crystal & space group & method & result & measured \\
\hline
half-Heusler LiCaAs & - & DFT-HSE06 & cell volume per atom 24.5 Å^3/atom & - \\
antimony arsenide (SbAs) & R-3m & DFT-r2SCAN & crystal density 6.04 g/cc; energy relative to competing phases 10 meV atom⁻¹; cohesion energy 2.70 eV atom⁻¹; total DOS at the Fermi energy 0.09 per eV per atom & SbAs (hexagonal, R-3m): density 6 g/cm³ (298 K) \\
MgTi3O6 & R-3 & r²SCAN+U & crystal density 4.03 g/cc; energy relative to competing phases 79 meV atom⁻¹ & - \\
MAX-phase Mn2GaC & - & DFT-r2SCAN & crystal density 7.02 g/cc; energy relative to competing phases -7 meV atom⁻¹; total DOS at the Fermi energy 0.39 per eV per atom & density 6.96 g/cm³ (theoretical density from lattice parameters) \\
LiAg2VO4 & I-42m & DFT-r2SCAN & net magnetic moment μ 0.00 μB per atom & - \\
BaSc2Sn3 & P-3m1 & DFT-r2SCAN & cell volume per atom 30.1 Å^3/atom & - \\
Na2HgSn & P4/nmm & DFT-r2SCAN & cell volume per atom 25.0 Å^3/atom & - \\
ReMn3C & Pm-3m & DFT-r2SCAN & crystal density 10.08 g/cc; cohesion energy 4.80 eV atom⁻¹; total DOS at the Fermi energy 0.159 per eV per atom & - \\